Simulation summary

crystal; symmetry; case; method; computed band gap Eg [eV]
monoclinic Sr2YScAg4Zn4; C2/m; +1.12% shear strain between [001] and [010]; HSE06; 0.0
trigonal PbCd2SeTe2; P3m1; -; HSE06; 1.4
tetragonal GdVO4; I41/amd; +1.5% uniaxial strain along [110], other dimensions held; HSE06; 4.4
trigonal Ga4AlBAs6; P3m1; -; HSE06; 0.7